Calculated properties

Q: What does r2SCAN give for CaLa3Mg5 in #129?
A: The atomic volume is 30.4 Å3/atom.